1. BaCaIrGa (space group R3m): LDA (remark: doubtful: it includes the strain energy of another functional's geometry) enthalpy of formation -0.4 eV per atom